DFT results

1. GaNi$_2$Si in P4/mmm, cobalt-for-nickel substitution (Co$_{Ni}$), site fraction 1/16: DFT (PBEsol) electronic density of states near the Fermi level (within about 0.4 eV) 0.304 states/eV per atom
2. V2MoSe6 in P-1, Ta substituting for Mo, 1 in 4: SOGGA electronic density of states near the Fermi level (within about 0.4 eV) 0.494 states/eV per atom
3. Mo$_3$S$_5$SeTaTe$_2$ in Cm: rVV10 electronic density of states near the Fermi level (within about 0.4 eV) 0.358 states/eV per atom, ΔE$_{mix}$ vs. Cm TaMo$_3$Se$_6$Te$_2$ and Cm TaMo$_3$S$_6$Te$_2$ -7.713 meV per atom
4. L12 Pt$_3$Sn: rev-vdW-DF2 electronic density of states near the Fermi level (within about 0.4 eV) 0.350 states/eV per atom
5. C$_5$Hf$_2$MoTi$_2$ in R-3m, neutral boron in an interstitial position (B$_{i}$), supercell of 40 atoms: DFT (r2SCAN) electronic density of states near the Fermi level (within about 0.4 eV) 0.260 states/eV per atom
6. AlTi$_3$Zr$_2$ in P-62c: DFT (r2SCAN) electronic density of states near the Fermi level (within about 0.4 eV) 1.128 states/eV per atom
7. Co$_4$Cu$_3$Ni$_3$ in P3m1, platinum-for-nickel substitution (Pt$_{Ni}$) (site 1 of 3), 8.33% Pt-doped: DFT (PBEsol) electronic density of states near the Fermi level (within about 0.4 eV) 0.970 states/eV per atom, spin polarization near the Fermi level -59.43 %, net spin magnetic moment per cell 32.85 Bohr magnetons, maximum local spin moment 1.749 Bohr magnetons
8. TiV5Sb2 in P-4m2, neutral Sb-on-Ti antisite, 32-atom cell: r2SCAN+SOC electronic density of states near the Fermi level (within about 0.4 eV) 0.821 states/eV per atom
9. CoNi$_2$RuSi$_8$ in Fmmm, zinc-for-nickel substitution (Zn$_{Ni}$), site fraction 1/4: DFT (r2SCAN) electronic density of states near the Fermi level (within about 0.4 eV) 0.224 states/eV per atom
10. Ag$_4$Cu in Immm: r2SCAN+rVV10 electronic density of states near the Fermi level (within about 0.4 eV) 0.262 states/eV per atom
11. eta2-AlCu in C2/m, Ga substituting for Cu (site 2 of 3), 10% Ga: DFT (LDA) electronic density of states near the Fermi level (within about 0.4 eV) 0.239 states/eV per atom
12. Bi$_2$RhTi$_4$ in C2/c, neutral titanium vacancy (V$_{Ti}$), supercell of 28 atoms: r2SCAN+SOC (remark: doubtful: the average over energy may be far from the value at the Fermi level itself, and can even change the other way) electronic density of states near the Fermi level (within about 0.4 eV) 0.957 states/eV per atom
13. In3SbTe2 in C2/m, Cl substituting for Te, 1 in 10: DFT (r2SCAN) electronic density of states near the Fermi level (within about 0.4 eV) 0.306 states/eV per atom
14. YRh2Sn in P4/mmm, neutral Y-on-Sn antisite, 32-atom cell: hybrid DFT (HSE06) electronic density of states near the Fermi level (within about 0.4 eV) 0.375 states/eV per atom
15. Zr5Te6 in P-3m1, Fe substituting for Zr (site 1 of 4), 1 in 15: DFT (PBEsol) electronic density of states near the Fermi level (within about 0.4 eV) 0.670 states/eV per atom, spin polarization near the Fermi level -0.97 %, net spin magnetic moment per cell 2.554 Bohr magnetons, maximum local spin moment 2.470 Bohr magnetons
16. Fe$_2$Ni$_3$Pt$_3$ in I4$_1$22, neutral antisite iron on the platinum sublattice (Fe$_{Pt}$) (next to 4 Fe, 4 Ni and 4 Pt), supercell of 32 atoms: HISS electronic density of states near the Fermi level (within about 0.4 eV) 0.259 states/eV per atom, spin polarization near the Fermi level -30.92 %, net spin magnetic moment per cell 45.36 Bohr magnetons, maximum local spin moment 3.586 Bohr magnetons
17. CF$_2$Ti$_2$ MXene: rev-vdW-DF2 electronic density of states near the Fermi level (within about 0.4 eV) 0.353 states/eV per atom
18. C$_3$SiV$_4$ in P6$_3$/mmc: optB88-vdW electronic density of states near the Fermi level (within about 0.4 eV) 0.636 states/eV per atom
19. Au13In3 in P-6m2, Cd substituting for In (site 1 of 2), 1 in 6: DFT (r2SCAN) electronic density of states near the Fermi level (within about 0.4 eV) 0.276 states/eV per atom
20. AgCo$_3$ in P-6m2: DFT (PBEsol) electronic density of states near the Fermi level (within about 0.4 eV) 0.964 states/eV per atom, spin polarization near the Fermi level -56.30 %, maximum local spin moment 1.626 Bohr magnetons
21. Cr$_4$GaNb in F-43m, silicon-for-gallium substitution (Si$_{Ga}$), site fraction 1/4: mBEEF electronic density of states near the Fermi level (within about 0.4 eV) 0.552 states/eV per atom
22. La2MnPt3As4 in P-4m2, neutral As vacancy (site 3 of 3), 30-atom cell: r2SCAN+rVV10 (remark: not the ground state) electronic density of states near the Fermi level (within about 0.4 eV) 0.368 states/eV per atom, spin polarization near the Fermi level -4.52 %, net spin magnetic moment per cell 13.21 Bohr magnetons, maximum local spin moment 4.187 Bohr magnetons
23. Ru$_2$TaTi in Cmmm, hafnium-for-titanium substitution (Hf$_{Ti}$) (site 2 of 2), site fraction 1/6: DFT (PBEsol) electronic density of states near the Fermi level (within about 0.4 eV) 0.994 states/eV per atom
24. NiAs-type NiPo, neutral native polonium interstitial (Po$_{i}$), supercell of 32 atoms: hybrid DFT (HSE06) electronic density of states near the Fermi level (within about 0.4 eV) 0.459 states/eV per atom